Formula  Space group  System  Method  Isotropic aggregate VP [km/s]  S-wave velocity of the polycrystalline material [km/s]  θD from the mean sound velocity [K]  expt.
zinc-blende AlAs  F-43m  +1.5% uniaxial strain along [001]  PBEsol  5.792  3.276  381.4  unstrained AlAs (F-43m): longitudinal speed of sound = 5.7 km/s (approximate, derived from GaAs/AlAs superlattice line frequencies with elastic model, along growth axis, Raman folded acoustic phonons); unstrained AlAs (sphalerite, F-43m): Debye temperature = 417 K
rock salt PbSe  -  -  LDA  3.436  1.934  212.3  longitudinal speed of sound = 3220 m/s (NaCl type), transverse speed of sound = 1750 m/s (300 K, ultrasonic pulse-echo), Debye temperature = 144 K